Simulation summary

| compound | symmetry | case | theory | remark | surface energy σ [J/m2] |
|---|---|---|---|---|---|
| La3CSb(110) | P4/mbm | - | r²SCAN | - | 0.62 |
| TaHfBa2O6(20-23) | P63/mmc | - | r²SCAN | may be polar | 1.33 |
| Hg3Cu6As4S12(25-70) | R3 | - | r²SCAN | may be polar | 0.37 |
| GaNi3Mg2(10-14) | R-3m | spin polarisation off | r²SCAN | - | 1.82 |
| Al2Cu2O5(101) | Pna21 | - | r²SCAN+U | may be polar | 1.46 |
| SrMg2Al2N4 | P4/m | (130) surface | r²SCAN | - | 1.51 |
| ThRu2Ge2 | I4/mmm | (001) surface | r²SCAN | - | 1.34 |
| Pt2As | P63/mmc | (11-22) surface | r²SCAN | - | 1.15 |
| V2Cd2O7(331) | Fd-3m | - | r²SCAN+U | perhaps lowered by a distortion | 0.90 |
| tolovkite (IrSbS) | P213 | (201) face | r²SCAN+rVV10 | - | 1.79 |
| perovskite MgKF3(211) | Pm-3m | - | r²SCAN+rVV10 | - | 1.02 |
| Ga5GeBiAs3(71-2) | Cm | - | r²SCAN | - | 0.64 |